Within TASK, orthorhombic Zr2IrAu (Pmc21, no. 26) (lattice parameters set to Zr2NiAu values) is found to have a density of states within about 0.2 eV of the Fermi level of 0.531 states/eV per atom.

Within DFT (r2SCAN), rhombohedral Cs3In3Sb2 (R-3m, no. 166) (remark: doubtful: the average over energy may be far from the value at the Fermi level itself, and can even change the other way) is found to have a density of states within about 0.2 eV of the Fermi level of 1.115 states/eV per atom.

hexagonal SrCuPb (P63/mmc, no. 194) was studied in hybrid DFT (HSE06) (remark: doubtful: it relaxed to a cell whose proportions differ from the given one's by over 8%), where its density of states within about 0.2 eV of the Fermi level equals 0.783 states/eV per atom.

Within DFT-PBEsol, tetragonal Ir3Si (I4/mcm, no. 140) ((001)-plane biaxial strain: +4.5%) is found to have a density of states within about 0.2 eV of the Fermi level of 0.869 states/eV per atom, an energy relative to the unstrained cell of 70.87 meV/atom and a mean in-plane stress, positive in tension of 15.95 GPa.

rhombohedral Zr2IrRu3 (R-3m, no. 166) ((0001)-plane biaxial strain: -0.75%) was studied in DFT (r2SCAN) (remark: doubtful: the average over energy may be far from the value at the Fermi level itself, and can even change the other way), where its density of states within about 0.2 eV of the Fermi level equals 1.040 states/eV per atom.

rhombohedral Sc4AgGa2In (R-3m, no. 166) (P = 4 GPa) was studied in DFT-PBEsol, where its density of states within about 0.2 eV of the Fermi level equals 0.840 states/eV per atom.

orthorhombic GeSeTe (Immm, no. 71) (P = 4.5 GPa) was studied in optB86b-vdW, where its density of states within about 0.2 eV of the Fermi level equals 0.389 states/eV per atom.

Within DFT (r2SCAN), monoclinic Zr2Pd7 (C2/m, no. 12) (lattice parameters set to Zr2Ni7 values) is found to have a density of states within about 0.2 eV of the Fermi level of 0.516 states/eV per atom.